Computed values

PBEsol run on In2SbBi [P21/m], biaxially strained by +1.6% in the (001) plane finished: electronic density of states near the Fermi level (within about 0.2 eV) = 0.265 states/eV per atom, mean in-plane stress (negative in compression) = 0.809 GPa